OH-functionalized Si(111) surface with one group bonded to each top-layer Si, band of the O-H stretch of weakly hydrogen-bonded OH bonded to Si (one mode per cell) at the reacting site after the step O-H* + HfCl4 → O-HfCl3* + HCl, 1.2 nm² surface cell / rev-vdW-DF2 (remark: an idealized termination; the product may have lower forms) / vibrational frequency in the harmonic approximation: 3456 1/cm
a-InZnO (In:Zn = 1:2), Zn atom (bonded to 4 O at 1.95 to 1.99 Å) (the higher in coupling of 2 such), no defects, quench #7 / LAK on r²SCAN geometries (remark: such values missed their lab check; a learned potential made the glass) / C_Q(⁶⁷Zn): 22.1 MHz
ordered Hf0.5Zr0.5O2 (Pc), Mg_Hf–Ta_Hf complex, defect with net charge -1 in the polar orthorhombic polymorph, (001) planes occupied alternately by hafnium and zirconium / r2SCAN / QTAIM charge of a single O atom 4.1 Å away from the defect centre: -1.32 e / QTAIM charge of a single Hf atom 5.4 Å away from the defect centre: 2.65 e
molybdenum (Mo) (Im-3m), Mn_Mo + C_i defect complex, 108-site supercell, pair separation 3.52 Å, 2 common host neighbors, C coordinated by 6 Mo / RPBE on rescaled r²SCAN geometries (remark: not checked against measurements; the functionals find different magnetic states; the interaction reaches far, so further shells and periodic images may matter) / Eb (positive if bound): 0.088 eV
Si(OH)3-SiF3 + CH3CO3H reaction (aqueous Si-Si oxidation, cluster model of Si), stepwise oxidative pathway, 1 M etchant, 3 added explicit waters / ωB97M-V/C-PCM//B3LYP-D4 (remark: this method missed its lab check; the change with temperature is unreliable) / log10 k (Eyring, per bond, k in s⁻¹, 80 °C, 1 M etchant): 5.2
GaP (F-43m) with Ge on 6.25% of the Ga sites (1.5×10²¹ cm⁻³), periodic array of neutral dopants, at the undoped r2SCAN lattice, no spin-orbit coupling / HSE06 on r²SCAN geometries (remark: not checked against measurements; its carriers are neither clearly free nor bound) / L-valley offset from the conduction band edge in the undoped material: 0.238 eV / Γ-valley offset from the conduction band edge in the undoped material: 0.505 eV
the gas-phase dissociative electron attachment e⁻ + SiCl3(hmds) → SiCl2(hmds) + Cl⁻, hmds: bis(trimethylsilyl)amido / r²SCAN-D4//ωB97X-D3(BJ) (remark: not checked against measurements) / thermochemical threshold Eth(0 K): 0.92 eV
amorphous oxide with a metal composition of In:Ga:Zn = 2:1:3, O atom (neighbours Zn at 1.94 Å (which has 4 O), Ga at 2.01 Å (5 O), Zn at 2.12 Å (4 O), In at 2.33 Å (6 O); 3.14 Å from the defect) at an O vacancy (charge +2; the missing O was bonded to 2 Ga and 2 Zn; nearest metals Ga at 1.9 Å, Zn at 2.4 Å, Ga at 2.4 Å, Zn at 2.5 Å and Zn at 3.6 Å) / r²SCAN ΔSCF (remark: not checked against measurements; a learned potential made the glass; includes a lasting rearrangement of the glass; without the cell's charged background, about 0.2 eV higher per unit of positive charge) / O 1s chemical shift in binding energy, referenced to the average of all O sites in the defect-free film: 0.33 eV
monoclinic zirconium oxide (P21/c), C_i, μ_tot(q = +2) = 0 μB, μ_tot(q = +1) = 1 μB / r2SCAN (remark: one charge is never the lowest (negative U); this method missed its lab check) / (+2/+1) defect level above the top of the valence band: 2.84 eV / (+2/+1) defect level below the bottom of the conduction band: 1.32 eV
attack of HF2⁻ on SiF3-C(SiH3)3 (a cluster representing SiC or SiCO) with Si–C cleavage in water, associative pathway, 3 additional explicit waters, etchant concentration 1 mol/L / PBE0-D3(BJ)/SMD//B3LYP-D4 (remark: this method missed its lab check; rough, as its top isn't a saddle) / Gibbs energy of activation at 25 °C taken as the largest increase from the reactants or any preceding minimum: 85.3 kJ/mol / log10 k (Eyring, per bond, k in s⁻¹, 25 °C, 1 M etchant): -2.1
isolated Ru adatom on two pseudomorphic Mo layers grown on Ru(0001) / transition-state theory on PBEsol (remark: not checked against measurements; the search for paths was incomplete; a lower route may have been missed; the adatom is partly embedded, or the surface buckles under it; the added element's arrangement is assumed; the prefactor is assumed, and may be tenfold off) / per-path rate constant for hopping in the lowest-barrier direction at 25 °C: 4.7e+06 s⁻¹ / per-path rate constant for hopping in the lowest-barrier direction at 100 °C: 1e+08 s⁻¹ / per-path rate constant for hopping in the lowest-barrier direction at 250 °C: 3.5e+09 s⁻¹ / per-path rate constant for hopping in the lowest-barrier direction at 400 °C: 2.7e+10 s⁻¹
La2Si2O7 in non-crystalline form, reaction La-O + NH3 → La-NH2 + H-O of one molecule with one La-O bond, single representative site, r(La–O) = 2.43 Å, 8 O on the attacked La, 1 Si + 2 La on the leaving O, angles to the bond 108°/157° / transition-state theory on r²SCAN+rVV10 (remark: not checked against measurements; a learned potential made the glass; other bonds change too; a higher saddle may lie on the way; no tunnelling or back reaction) / log10(A/s⁻¹) at 25 °C (ZPE term included in A): 15.1 / log10(A/s⁻¹) at 400 °C (ZPE term included in A): 13.9 / log10(A/s⁻¹) at 900 °C (ZPE term included in A): 13.6
a-InZnO (In:Zn = 1:5), O atom (neighbours Zn at 1.97 Å (which has 4 O), Zn at 1.98 Å (5 O), Zn at 2.07 Å (4 O), In at 2.16 Å (5 O); 2.86 Å from the defect) at an O vacancy (charge +2; the missing O was bonded to 2 In and 2 Zn; nearest metals In at 1.8 Å, Zn at 2.2 Å, Zn at 2.5 Å, In at 2.9 Å and Zn at 3.2 Å), spectrum broadened by 1 eV, photon energies calibrated using the experimental ZnO peak / LAK with a full core hole on r²SCAN geometries (remark: not checked against measurements; a learned potential made the glass) / O K-edge absorption cross section at the 1st of 5 peaks: 0.26 Mb / O K-edge absorption cross section at the 2nd of 5 peaks: 0.75 Mb / peak absorption cross section σ_peak at the oxygen K edge (3rd peak out of 5): 0.73 Mb / maximum cross-section of the 4th of 5 peaks in the O K-edge absorption spectrum: 0.53 Mb / maximum cross-section of the 5th of 5 peaks in the O K-edge absorption spectrum: 0.46 Mb
bare Ir(111), Cl atom (bonded to W, and to Ir of the surface; Cl-W 2.40 Å, Cl-surface Ir 2.40 Å; one of 2 alike) of intact adsorbed WCl5, coverage 0.98 per nm² / r²SCAN on r²SCAN+rVV10 geometries / ground-state partial charge on Cl from Bader analysis: -0.41 e / Cl Bader charge (core-hole state, incl. hole charge): 0.01 e / gain in QTAIM electron population of the adsorbate due to the core hole (exaggerates the charge transfer): 0.75
orthorhombic-phase Hf0.5Zr0.5O2 with TiN(111) top and bottom electrodes and 5.6 O atoms added per nm², Ti atom (bonded to 5 N at 2.04 to 2.14 Å; 2.2 Å from the defect's centre; 2.3 Å into the electrode from the electrode's outer plane that the polarization points towards) at an N vacancy (3.5 Å into the electrode from the electrode's outer plane that the polarization points towards) in a stack / r²SCAN ΔSCF (remark: atoms' shifts narrowly missed their lab check; one small model of the interface; the oxide has a head-to-head domain wall) / defect-induced shift in the Ti 2p binding energy of the same atom: -0.26 eV
monolayer SiGeSe2 in the SnS structure, Si and Se on top, Ge and Se at the bottom, in a form that is relaxed from a start with the two planes slid opposite ways, and the metals close together between the chalcogens, on the polar form's lattice / PBEsol (remark: not checked against measurements; the gap closes, so it's sensitive to the k-mesh) / relative energy E_rel with the polar configuration as reference: -269.02 meV per 4-atom cell
SiH3CH3* → SiH2CH3* + H* on Co/Si-terminated CoSi(100) with 6.8 preadsorbed CH3 per nm², supercell area of 1.17 nm² / harmonic transition-state theory on RPBE//rev-vdW-DF2 (remark: the layer rearranges into a higher form than its reference, and a lower one may exist) / log10 of the site-normalized backward rate constant in s⁻¹ at unit coverages, 300 °C: 10.5
OH/H-terminated Ge(100)-(2×1) (one of each per dimer, all OH on the same side of the dimer row), Cl atom (bonded to Ge of the surface; accepting an H bond from O) of reacted HCl (split into Cl (on Ge) and H2O (with OH from the slab, with no bond to the surface)), θ = 0.78 nm⁻² / PBEsol ΔSCF on r²SCAN+rVV10 geometries (remark: other products may be lower) / EB(Cl 2p3/2) (adsorbate-free surface E_vac = 0, calibrated to one experimental line): 203.52 eV
InGaZnO4 in non-crystalline form, one Kr atom, at one cell's bottleneck, in a ring of 3 In, 3 Zn and 6 O atoms, centred 2.04 Å from the nearest atom of the undisturbed glass, closest contact Kr to O 2.64 Å, at the transition state / r²SCAN+rVV10 (remark: a learned potential made the glass; bonds of the glass change; a lower path may be missing) / Kr Bader charge: 0.04 e / maximum atomic displacement of the glass: 1.82 Å / strain energy of the glass network: 3.79 eV / locked-in strain energy following removal of the guest species: 0.52 eV
Ge atom inserted into amorphous Si2N2O, net charge +1, mean of per-cell minimum-energy sites / r2SCAN (remark: this method missed its lab check; a learned potential made the glass; the guest binds to a flaw of the glass in some cells) / nearest-neighbor distance of Ge: 1.83 Å
HfSiO4 (I41/amd), Pd on Hf's site / r2SCAN (remark: this charge state isn't settled) / shortest Pd–O bond length, q = -2: 2.18 Å / magnitude of the Pd displacement from its lattice site for defect charge -2: 0.01 Å / shortest Pd–O bond length, q = -3: 2.22 Å / magnitude of the Pd displacement from its lattice site for defect charge -3: 0.02 Å / shortest Pd–O bond length, q = -4: 2.21 Å / magnitude of the Pd displacement from its lattice site for defect charge -4: 0.58 Å
interstitial C at the metastable form of the coincidence interface of Si-terminated NiSi2(111) with N-terminated TiN(111), one solute atom per 0.88 nm², matched at 7:12 surface cells, rotated by 10.9°, TiN strained by -2.8% and -2.8% / RPBE (remark: the same calculation in r2SCAN missed its lab check; an idealized interface, with no sites tried inside the TiN; the clean interface may be only metastable; the fracture surfaces are metastable; the conductor would break within itself first) / Rice-Wang change in work of separation per solute atom, solute on the NiSi2 fracture surface (negative if embrittling): 0.17 eV
*PH3 → *PH2 + *H on NiAl(100) (Al-terminated) / rev-vdW-DF2 (remark: this method missed its lab check) / Ea from the adsorbed reactant: 0.35 eV / transition-state energy relative to the gas-phase reactant: -0.54 eV
H_i defect in amorphous In-W oxide, cation ratio In:W = 14:1, 156-atom model no. 6 / HISS + transition-state theory with r²SCAN prefactors (remark: a learned potential made the glass; the activation energy is too high, to judge by measurements on In-Ga-Zn oxides) / log10 D (cm²/s) at 100 °C, q = +1: -22.2 / log10 D (cm²/s) at 200 °C, q = +1: -17.8 / log10 D (cm²/s) at 300 °C, q = +1: -14.9 / log10 D (cm²/s) at 400 °C, q = +1: -12.8